Calculated properties

With r2SCAN meta-GGA, we obtain for MgIrP (space group Pnma) an interband ε2 (3 eV) of 11 and an interband ε2 (5 eV) of 9.7. Calculations on Ga3PdY (space group Pnma, no. 62) with r2SCAN meta-GGA yield an interband ε2 (3 eV) of 17 and an interband ε2 (5 eV) of 7.1. Calculations on ScCu4Se4 (space group I-42m, no. 121) with r2SCAN meta-GGA yield an interband ε2 (3 eV) of 7.9 and an interband ε2 (5 eV) of 5.7. Calculations on CuCoSr2N (space group P4/mmm, no. 123) with r2SCAN meta-GGA yield an interband ε2 (0.5 eV) of 25, an interband ε2 (0.75 eV) of 13, an interband ε2 (1 eV) of 16, an interband ε2 (1.25 eV) of 18, an interband ε2 (1.5 eV) of 10 and an interband ε2 (2 eV) of 12. With r2SCAN meta-GGA, we obtain for Mg8Ag2Au (space group C2/m) an interband ε2 (3 eV) of 6.0 and an interband ε2 (5 eV) of 1.4. Calculations on antiperovskite NiFe3N with r2SCAN meta-GGA yield an interband ε2 (3 eV) of 12 and an interband ε2 (5 eV) of 7.1. With r2SCAN meta-GGA, we obtain for SnPt5Si (space group P4/mmm, no. 123) an interband ε2 (3 eV) of 17 and an interband ε2 (5 eV) of 7.2. Calculations on Ga3In4Ba2Ge (space group P-4m2, no. 115) with r2SCAN meta-GGA yield an interband ε2 (3 eV) of 16 and an interband ε2 (5 eV) of 4.7. Calculations on LaIn4 (space group Imma) with r2SCAN meta-GGA yield an interband ε2 (0.5 eV) of 125, an interband ε2 (0.75 eV) of 83, an interband ε2 (1 eV) of 69, an interband ε2 (1.25 eV) of 52, an interband ε2 (1.5 eV) of 39 and an interband ε2 (2 eV) of 23. Calculations on Al16Pd7Ti6 (space group Fm-3m, no. 225) with r2SCAN meta-GGA yield an interband ε2 (3 eV) of 14 and an interband ε2 (5 eV) of 9.1. Calculations on InPt4Gd (space group F-43m, no. 216) with r2SCAN meta-GGA yield an interband ε2 (3 eV) of 15 and an interband ε2 (5 eV) of 8.9. With r2SCAN meta-GGA, we obtain for GaZn5Pt6 (space group Immm, no. 71) an interband ε2 (3 eV) of 10 and an interband ε2 (5 eV) of 6.3.